Relaxed structures from a DFT study of an NbOI2-type monolayer of NbOI2; at -1% biaxial strain

They can include metastable forms, forms that only their symmetry keeps from distorting, and reference structures, such as a clean host or a free molecule. Many lattices were held, and may come from another functional.

A free-standing sheet (4 I, 2 Nb and 2 O atoms), relaxed in r2SCAN+rVV10:
8
Lattice="3.8549 0 0 0 7.4361 0 0 0 19" pbc="T T F"
I 0.037 0 7.224
I 0.027 3.718 7.632
Nb 0.09 1.545 9.533
O 1.97 1.584 9.533
Nb 0.09 5.891 9.533
O 1.97 5.853 9.533
I 0.027 3.718 11.433
I 0.037 0 11.842

A free-standing sheet (4 I, 2 Nb and 2 O atoms), relaxed in r2SCAN+rVV10:
8
Lattice="3.8549 0 0 0 7.4361 0 0 0 19" pbc="T T F"
I 0.049 0 7.19
I 0.049 3.718 7.599
Nb 0.01 1.544 9.5
O 1.975 1.582 9.5
Nb 0.088 5.892 9.5
O 1.978 5.854 9.5
I 0.049 3.718 11.401
I 0.049 0 11.81

A free-standing sheet (4 I, 2 Nb and 2 O atoms), relaxed in r2SCAN+rVV10 while held at one point of the path of reversal:
8
Lattice="3.8549 0 0 0 7.4361 0 0 0 19" pbc="T T F"
I 0.049 0 7.223
I 0.049 3.718 7.632
Nb 0.087 1.545 9.533
O 1.978 1.581 9.533
Nb 0.011 5.892 9.533
O 1.975 5.854 9.532
I 0.049 3.718 11.433
I 0.049 0 11.843

A free-standing sheet (4 I, 2 Nb and 2 O atoms), relaxed in r2SCAN:
8
Lattice="3.8764 0 0 0 7.4745 0 0 0 19" pbc="T T F"
I 0.049 0 7.193
I 0.049 3.737 7.602
Nb 0.049 1.552 9.5
O 1.987 1.587 9.5
Nb 0.049 5.922 9.5
O 1.987 5.887 9.5
I 0.049 3.737 11.398
I 0.049 0 11.807

A free-standing sheet (4 I, 2 Nb and 2 O atoms), relaxed in r2SCAN:
8
Lattice="3.8764 0 0 0 7.4745 0 0 0 19" pbc="T T F"
I 0.027 0 7.227
I 0.011 3.737 7.637
Nb 0.124 1.553 9.533
O 1.974 1.588 9.533
Nb 0.124 5.922 9.533
O 1.974 5.886 9.533
I 0.011 3.737 11.429
I 0.027 0 11.839

A free-standing sheet (4 I, 2 Nb and 2 O atoms), relaxed in r2SCAN:
8
Lattice="3.8764 0 0 0 7.4745 0 0 0 19" pbc="T T F"
I 0.049 0 7.192
I 0.049 3.737 7.605
O 1.988 1.581 9.5
Nb 3.843 1.551 9.5
Nb 0.132 5.923 9.5
O 1.987 5.893 9.5
I 0.049 3.737 11.395
I 0.049 0 11.808

A free-standing sheet (4 I, 2 Nb and 2 O atoms), relaxed in r2SCAN while held at one point of the path of reversal:
8
Lattice="3.8764 0 0 0 7.4745 0 0 0 19" pbc="T T F"
I 0.049 0 7.225
I 0.049 3.737 7.638
O 1.988 1.581 9.533
Nb 3.843 1.552 9.533
Nb 0.132 5.923 9.533
O 1.988 5.893 9.533
I 0.049 3.737 11.427
I 0.049 0 11.841

A free-standing sheet (4 I, 2 Nb and 2 O atoms), relaxed in PBEsol:
8
Lattice="3.8212 0 0 0 7.3918 0 0 0 19" pbc="T T F"
I 0.049 0 7.213
I 0.049 3.696 7.616
Nb 0.048 1.541 9.5
O 1.959 1.593 9.5
O 1.959 5.798 9.5
Nb 0.049 5.851 9.5
I 0.049 3.696 11.384
I 0.049 0 11.787

A free-standing sheet (4 I, 2 Nb and 2 O atoms), relaxed in LDA:
8
Lattice="3.7954 0 0 0 7.3282 0 0 0 19" pbc="T T F"
I 0.048 0 7.223
I 0.048 3.664 7.624
Nb 0.049 1.529 9.5
O 1.946 1.585 9.5
O 1.946 5.744 9.5
Nb 0.048 5.8 9.5
I 0.048 3.664 11.376
I 0.048 0 11.777
